With HSE06 on r2SCAN geometries, we obtain for an O atom (bonded to 2 In and 1 Ga; 3.96 Å from the defect) at interstitial H (charge -1; as a hydroxyl; nearest metals Ga at 2.4 Å, Ga at 2.5 Å, In at 2.6 Å, Ga at 2.8 Å and In at 3.2 Å) in amorphous In-Ga-Zn-O (In:Ga:Zn = 2:3:1) (remark: such values missed their lab check; a learned potential made the glass; the structure isn't a minimum in HSE06; metals trap two of the electrons, and in HSE06 such forms are almost never as stable as charge +1) a ¹⁷O NMR quadrupolar coupling parameter C_Q of 5.88 MHz. Calculations on an O atom (bonded to 3 In; 3.08 Å from the defect) at an O vacancy holding one H (charge +1; as H on metal; the missing O was bonded to 1 In and 2 Ga; nearest metals Ga at 1.7 Å, In at 2.2 Å, Ga at 2.4 Å, In at 3.2 Å and Ga at 3.6 Å) in In-Ga-O in the amorphous phase (In:Ga at. ratio 1:2) with LAK on r2SCAN geometries (remark: such values missed their lab check; a learned potential made the glass) yield a ¹⁷O NMR quadrupolar coupling parameter C_Q of 3.67 MHz. With r2SCAN, we obtain for an O atom (neighbours Ga at 1.87 Å (which has 4 O), Ga at 1.95 Å (4 O), Zn at 2.07 Å (4 O), Zn at 2.16 Å (4 O); 2.89 Å from the defect) at an O vacancy (charge +2; the missing O was bonded to 3 Zn; nearest metals Zn at 2.1 Å, Zn at 2.7 Å, Zn at 2.7 Å, Ga at 3.2 Å and Zn at 3.3 Å) in amorphous Ga-Zn oxide (Ga:Zn = 1:2) (remark: such values missed their lab check; a learned potential made the glass; includes a lasting rearrangement of the glass) a ¹⁷O NMR quadrupolar coupling parameter C_Q of 2.81 MHz and an asymmetry parameter of the nuclear quadrupole interaction of 0.86. Calculations on an O atom (bonded to 3 Ga at 1.81 to 2.16 Å) in Ga-Zn-O in the amorphous phase (Ga:Zn at. ratio 5:1) (defect-free, quenched sample 4) with HSE06 on r2SCAN geometries (remark: such values missed their lab check; a learned potential made the glass) yield a ¹⁷O NMR quadrupolar coupling parameter C_Q of 6.06 MHz. With HSE06 on r2SCAN geometries, we obtain for an O atom (bonded to 3 Ga; 3.88 Å from the defect) at interstitial H (charge +1; as a hydroxyl; nearest metals Ga at 2.2 Å, Ga at 2.5 Å, In at 2.6 Å, Ga at 2.8 Å and Ga at 3.0 Å) in amorphous In-Ga oxide (In:Ga = 1:5) (remark: such values missed their lab check; a learned potential made the glass) a ¹⁷O NMR quadrupolar coupling parameter C_Q of 5.02 MHz. With HSE06 on r2SCAN geometries, we obtain for an O atom (bonded to 1 In, 1 Ga and 1 Zn at 1.81 to 2.02 Å) in amorphous In-Ga-Zn oxide (In:Ga:Zn = 1:1:2) (defect-free, quenched sample 8) (remark: such values missed their lab check; a learned potential made the glass) a ¹⁷O NMR quadrupolar coupling parameter C_Q of 5.56 MHz. With r2SCAN, we obtain for an O atom (bonded to 2 In and 2 Zn at 1.99 to 2.19 Å) in In-Zn-O in the amorphous phase (In:Zn at. ratio 1:5) (defect-free, quenched sample 5) (remark: such values missed their lab check; a learned potential made the glass) a ¹⁷O NMR quadrupolar coupling parameter C_Q of 2.24 MHz and an asymmetry parameter of the nuclear quadrupole interaction of 0.11. With r2SCAN, we obtain for an O atom (bonded to 4 In at 2.11 to 2.22 Å) in In-Ga-O in the amorphous phase (In:Ga at. ratio 2:1) (defect-free, quenched sample 5) (remark: such values missed their lab check; a learned potential made the glass) a ¹⁷O NMR quadrupolar coupling parameter C_Q of -1.40 MHz and an asymmetry parameter of the nuclear quadrupole interaction of 0.60. With LAK on r2SCAN geometries, we obtain for an O atom (bonded to 3 In and 1 Zn; 2.62 Å from the defect) at an O vacancy holding one H (charge -1; as H on metal; the missing O was bonded to 3 In and 1 Zn; nearest metals In at 1.8 Å, In at 2.2 Å, Zn at 2.2 Å, In at 2.3 Å and Zn at 3.7 Å) in amorphous In-Ga-Zn-O (In:Ga:Zn = 2:1:2) (remark: such values missed their lab check; a learned potential made the glass; it may ionize in a larger cell; metals trap two of the electrons, and in HSE06 such forms are almost never as stable as charge +1) a ¹⁷O NMR quadrupolar coupling parameter C_Q of -1.85 MHz. Calculations on an O atom (bonded to 1 In, 1 Ga and 2 Zn at 1.87 to 2.24 Å) in amorphous In-Ga-Zn-O (In:Ga:Zn = 1:3:2) (defect-free, quenched sample 8) with r2SCAN (remark: such values missed their lab check; a learned potential made the glass) yield a ¹⁷O NMR quadrupolar coupling parameter C_Q of -1.39 MHz and an asymmetry parameter of the nuclear quadrupole interaction of 0.87. With r2SCAN, we obtain for an O atom (bonded to 4 Zn; 3.16 Å from the defect) at interstitial H (charge -1; as H on metal; nearest metals Zn at 1.6 Å, Zn at 1.7 Å, Zn at 2.4 Å, Zn at 2.4 Å and Zn at 3.0 Å) in amorphous Ga-Zn oxide (Ga:Zn = 1:5) (remark: such values missed their lab check; a learned potential made the glass; usually not the lowest form at this charge) a ¹⁷O NMR quadrupolar coupling parameter C_Q of 2.64 MHz and an asymmetry parameter of the nuclear quadrupole interaction of 0.71. With LAK on r2SCAN geometries, we obtain for an O atom (bonded to 2 Ga and 1 Zn; 2.85 Å from the defect) at an O vacancy (charge +2; the missing O was bonded to 2 Ga and 1 Zn; nearest metals Ga at 1.7 Å, Ga at 2.0 Å, Zn at 2.3 Å, Ga at 2.6 Å and Ga at 2.7 Å) in Ga-Zn-O in the amorphous phase (Ga:Zn at. ratio 1:1) (remark: such values missed their lab check; a learned potential made the glass) a ¹⁷O NMR quadrupolar coupling parameter C_Q of 5.50 MHz. Calculations on an O atom (bonded to 3 Ga; 2.57 Å from the defect) at interstitial H (charge -1; as H on metal; nearest metals Ga at 1.6 Å, Ga at 2.0 Å, Ga at 2.5 Å, Ga at 3.1 Å and Zn at 3.4 Å) in Ga-Zn-O in the amorphous phase (Ga:Zn at. ratio 2:1) with LAK on r2SCAN geometries (remark: such values missed their lab check; a learned potential made the glass; usually not the lowest form at this charge) yield a ¹⁷O NMR quadrupolar coupling parameter C_Q of 5.55 MHz. Calculations on an O atom (neighbours Ga at 1.85 Å (which has 4 O), Zn at 2.10 Å (4 O), Zn at 2.11 Å (4 O), In at 2.48 Å (6 O); 1.64 Å from the defect) at an O vacancy (charge +2; the missing O was bonded to 1 In, 1 Ga and 2 Zn; nearest metals Zn at 1.9 Å, Zn at 2.2 Å, Ga at 2.4 Å, In at 2.6 Å and Zn at 3.1 Å) in amorphous In-Ga-Zn oxide (In:Ga:Zn = 5:1:6) with r2SCAN (remark: such values missed their lab check; a learned potential made the glass) yield a ¹⁷O NMR quadrupolar coupling parameter C_Q of -2.94 MHz and an asymmetry parameter of the nuclear quadrupole interaction of 0.78. Calculations on an O atom (bonded to 4 In; 3.04 Å from the defect) at interstitial H (charge -1; as H on metal; nearest metals In at 2.0 Å, In at 2.0 Å, Zn at 2.6 Å, Zn at 3.0 Å and Ga at 3.2 Å) in amorphous In-Ga-Zn-O (In:Ga:Zn = 5:1:3) with LAK on r2SCAN geometries (remark: such values missed their lab check; a learned potential made the glass; usually not the lowest form at this charge) yield a ¹⁷O NMR quadrupolar coupling parameter C_Q of -2.26 MHz. With LAK on r2SCAN geometries, we obtain for an O atom (bonded to 4 Zn; 3.75 Å from the defect) at an O vacancy holding one H (charge -1; as H on metal; the missing O was bonded to 4 Zn; nearest metals Zn at 1.7 Å, Zn at 1.8 Å, Zn at 2.3 Å, Zn at 3.2 Å and Zn at 3.4 Å) in In-Zn-O in the amorphous phase (In:Zn at. ratio 1:2) (remark: such values missed their lab check; a learned potential made the glass; it may ionize in a larger cell; metals trap two of the electrons, and in HSE06 such forms are almost never as stable as charge +1; includes a lasting rearrangement of the glass) a ¹⁷O NMR quadrupolar coupling parameter C_Q of 2.54 MHz. Calculations on an O atom (bonded to 3 In and 1 Ga; 2.67 Å from the defect) at an O vacancy with one H 3.6 Å away (charge -1; as H on metal; the missing O was bonded to 3 In and 1 Ga; the metals nearest to the vacant site are Ga at 1.3 Å, In at 1.7 Å, In at 2.6 Å, In at 2.6 Å and In at 3.7 Å) in In-Ga-O in the amorphous phase (In:Ga at. ratio 3:1) with LAK on r2SCAN geometries (remark: such values missed their lab check; a learned potential made the glass; metals trap two of the electrons, and in HSE06 such forms are almost never as stable as charge +1) yield a ¹⁷O NMR quadrupolar coupling parameter C_Q of 3.10 MHz. With HSE06 on r2SCAN geometries, we obtain for an O atom (bonded to 3 Ga at 1.84 to 1.94 Å) (the 2nd highest in coupling of 3 such) in a-Ga₂O₃ (defect-free, quenched sample 7) (remark: such values missed their lab check; a learned potential made the glass) a ¹⁷O NMR quadrupolar coupling parameter C_Q of 6.41 MHz. Calculations on an O atom (bonded to 2 In and 2 Ga; 2.97 Å from the defect) at an O vacancy (charge +2; the missing O was bonded to 1 In, 2 Ga and 1 Zn; nearest metals In at 2.4 Å, Ga at 2.5 Å, Zn at 2.7 Å, Ga at 2.8 Å and Zn at 3.2 Å) in amorphous In-Ga-Zn-O (In:Ga:Zn = 1:4:1) with r2SCAN (remark: such values missed their lab check; a learned potential made the glass; includes a lasting rearrangement of the glass) yield a ¹⁷O NMR quadrupolar coupling parameter C_Q of 1.35 MHz and an asymmetry parameter of the nuclear quadrupole interaction of 0.58. With HSE06 on r2SCAN geometries, we obtain for an O atom (bonded to 4 In; 3.02 Å from the defect) at an O vacancy holding one H (charge +1; as H on metal; the missing O was bonded to 4 In and 1 Zn; nearest metals Zn at 2.1 Å, In at 2.3 Å, In at 2.3 Å, In at 2.5 Å and In at 2.7 Å) in In-Zn-O in the amorphous phase (In:Zn at. ratio 2:1) (remark: such values missed their lab check; a learned potential made the glass) a ¹⁷O NMR quadrupolar coupling parameter C_Q of 3.19 MHz. Calculations on an O atom (bonded to 1 In and 2 Ga; to 1 In, 2 Ga and 1 Zn without the defect; 2.65 Å from the defect) at interstitial H (charge -1; as a hydroxyl; nearest metals Zn at 2.5 Å, Zn at 2.5 Å, Ga at 2.6 Å, Ga at 2.6 Å and Ga at 2.9 Å) in amorphous In-Ga-Zn-O (In:Ga:Zn = 1:2:1) with HSE06 on r2SCAN geometries (remark: such values missed their lab check; a learned potential made the glass; metals trap two of the electrons, and in HSE06 such forms are almost never as stable as charge +1; includes a lasting rearrangement of the glass) yield a ¹⁷O NMR quadrupolar coupling parameter C_Q of -5.25 MHz. Calculations on an O atom (bonded to 4 In at 2.14 to 2.41 Å) in amorphous In2O3 (defect-free, quenched sample 6) with HSE06 on r2SCAN geometries (remark: such values missed their lab check; a learned potential made the glass) yield a ¹⁷O NMR quadrupolar coupling parameter C_Q of -4.13 MHz. Calculations on an O atom (bonded to 3 In and 1 Ga at 1.86 to 2.35 Å) in amorphous In-Ga-Zn-O (In:Ga:Zn = 3:1:1) (defect-free, quenched sample 7) with HSE06 on r2SCAN geometries (remark: such values missed their lab check; a learned potential made the glass) yield a ¹⁷O NMR quadrupolar coupling parameter C_Q of -2.61 MHz. Calculations on an O atom (bonded to 4 Zn; 2.82 Å from the defect) at interstitial H (charge -1; as a hydroxyl; nearest metals Zn at 2.4 Å, Ga at 2.4 Å, Ga at 2.6 Å, Ga at 2.8 Å and Zn at 3.1 Å) in amorphous In-Ga-Zn-O (In:Ga:Zn = 1:3:6) with r2SCAN (remark: such values missed their lab check; a learned potential made the glass; metals trap two of the electrons, and in HSE06 such forms are almost never as stable as charge +1) yield a ¹⁷O NMR quadrupolar coupling parameter C_Q of -1.87 MHz and an asymmetry parameter of the nuclear quadrupole interaction of 0.67.